* Sr2CaNbO6 (P21/c): r2SCAN magnitude of e²qQ/h at the Ca site 1.22 MHz, Ca NQR frequency ν_NQR (highest line) 0.249 MHz, Vzz(Nb) -2.00 ×10²¹ V/m², asymmetry parameter η of the Nb EFG tensor 0.94, magnitude of e²qQ/h at the Nb site 15.5 MHz, Nb NQR frequency ν_NQR (highest line) 2.38 MHz
* MgTi2O2(PO4)2 (P21/c, No. 14): r2SCAN magnitude of e²qQ/h at the Ti site 30.8 MHz, Ti NQR frequency ν_NQR (highest line) 6.42 MHz, Vzz(P) 0.58 ×10²¹ V/m², asymmetry parameter η of the P EFG tensor 0.74
* Ti-Pd-Zn compound TiPd3Zn (C2/c, No. 15): r2SCAN magnitude of e²qQ/h at the Zn site 6.85 MHz, Zn NQR frequency ν_NQR (highest line) 1.93 MHz
* cesium rubidium phosphide (Cs2RbP2) (C2/c, No. 15): r²SCAN+rVV10 magnitude of e²qQ/h at the Rb site 16.7 MHz, Rb NQR frequency ν_NQR (highest line) 8.85 MHz, Vzz(P) -8.48 ×10²¹ V/m², asymmetry parameter η of the P EFG tensor 0.12
* tantalum cobalt phosphide (Ta2Co3P) (P63/mmc, No. 194): r2SCAN magnitude of e²qQ/h at the Co site 11.4 MHz, Co NQR frequency ν_NQR (highest line) 2.37 MHz, Vzz(P) -2.36 ×10²¹ V/m², asymmetry parameter η of the P EFG tensor 0.00
* LiSc(IO3)4 (P-1): r²SCAN+rVV10 magnitude of e²qQ/h at the Sc site 10.7 MHz, Sc NQR frequency ν_NQR (highest line) 2.05 MHz
* Sr-Mg-Rh compound SrMg4Rh2 (P42/mnm, No. 136): r2SCAN magnitude of e²qQ/h at the Mg site 7.47 MHz, Mg NQR frequency ν_NQR (highest line) 2.17 MHz, Vzz(Rh) -3.33 ×10²¹ V/m², asymmetry parameter η of the Rh EFG tensor 0.20
* Mg3NiIn3Ge2 (P-62m): r2SCAN magnitude of e²qQ/h at the Ni site 10.6 MHz, Ni NQR frequency ν_NQR (highest line) 5.32 MHz, Vzz(In) -6.23 ×10²¹ V/m², asymmetry parameter η of the In EFG tensor 0.79, magnitude of e²qQ/h at the In site 116 MHz, In NQR frequency ν_NQR (highest line) 18.4 MHz